Simulation summary

## hexagonal close-packed germanium(0001) slab, film thickness 7.5 Å
PBEsol results
mean nearest-neighbour distance: 2.913 angstrom
film thickness measured between the outermost atomic centers: 4.887 angstrom
separation of the closest pair of atoms: 2.913 angstrom